Simulation summary

barium triselenide (BaSe3) (P-421m) | r2SCAN and r2SCAN+rVV10 (remark: signs depend on the cell's orientation) | electronic term of the EO tensor element r63: 0.55 pm/V | electronic term of the EO tensor element r41: 0.57 pm/V
β-tin tetraborate | r2SCAN (remark: signs depend on the cell's orientation) | electronic term of the EO tensor element r33: -0.17 pm/V | electronic term of the EO tensor element r42: 0.58 pm/V | electronic term of the EO tensor element r13: 0.50 pm/V | electronic term of the EO tensor element r51: 0.51 pm/V | electronic term of the EO tensor element r23: 0.57 pm/V
CuAu-ordered copper aluminum disulfide | r2SCAN (remark: signs depend on the cell's orientation) | electronic term of the EO tensor element r13: -0.89 pm/V | electronic term of the EO tensor element r51: -0.84 pm/V
ZnGaPS (R3m) | r2SCAN (remark: signs depend on the cell's orientation) | electronic term of the EO tensor element r33: -2.28 pm/V | electronic term of the EO tensor element r22: 1.36 pm/V | electronic term of the EO tensor element r51: 0.97 pm/V | electronic term of the EO tensor element r13: 0.93 pm/V
Y4Al4O11 (P1) | r2SCAN (remark: signs depend on the cell's orientation) | electronic term of the EO tensor element r33: 0.53 pm/V | electronic term of the EO tensor element r23: -0.76 pm/V | electronic term of the EO tensor element r11: 0.33 pm/V | electronic term of the EO tensor element r61: -0.61 pm/V | electronic term of the EO tensor element r13: -0.04 pm/V | electronic term of the EO tensor element r51: -0.06 pm/V
chalcopyrite silver indium sulfide (I-42d) | r2SCAN (remark: signs depend on the cell's orientation) | electronic term of the EO tensor element r41: -1.26 pm/V | electronic term of the EO tensor element r63: -1.25 pm/V
tungsten molybdenum telluride (W2MoTe6) (P-6m2) | r2SCAN and r2SCAN+rVV10 (remark: signs depend on the cell's orientation) | electronic term of the EO tensor element r22: 0.29 pm/V
lithium beryllium antimonide (LiBeSb) (P63mc) | r2SCAN (remark: signs depend on the cell's orientation) | electronic term of the EO tensor element r33: 3.59 pm/V | electronic term of the EO tensor element r51: 0.68 pm/V | electronic term of the EO tensor element r13: 0.73 pm/V
magnesium cadmium telluride (MgCd2Te3) (Cc) | r2SCAN and r2SCAN+rVV10 (remark: signs depend on the cell's orientation) | electronic term of the EO tensor element r33: 4.28 pm/V | electronic term of the EO tensor element r21: 2.98 pm/V | electronic term of the EO tensor element r62: 2.98 pm/V | electronic term of the EO tensor element r11: -2.93 pm/V | electronic term of the EO tensor element r23: -2.12 pm/V | electronic term of the EO tensor element r42: -2.11 pm/V
Ba4BiSbO (I4mm) | r2SCAN and r2SCAN+rVV10 (remark: signs depend on the cell's orientation) | electronic term of the EO tensor element r33: -3.07 pm/V | electronic term of the EO tensor element r51: 0.91 pm/V | electronic term of the EO tensor element r13: 0.86 pm/V
La4Cu4O4SeS3 (P4mm) | r2SCAN (remark: signs depend on the cell's orientation) | electronic term of the EO tensor element r33: 0.03 pm/V | electronic term of the EO tensor element r51: 0.05 pm/V | electronic term of the EO tensor element r13: 0.04 pm/V
yttrium molybdate (Y2Mo3O12) (P-421m) | r2SCAN (remark: signs depend on the cell's orientation) | electronic term of the EO tensor element r63: -0.70 pm/V | electronic term of the EO tensor element r41: -0.67 pm/V